DFT results

According to r2SCAN meta-GGA, In₃Au₂Y [Pmc2₁] has a real part of the dielectric constant at a wavelength of 633 nm of -12 and an Im(ε) at 633 nm of 29. At the r2SCAN meta-GGA level, In₂AsSe [R-3m] shows a real part of the dielectric constant at a wavelength of 633 nm of 8.6 and an Im(ε) at 633 nm of 6.0.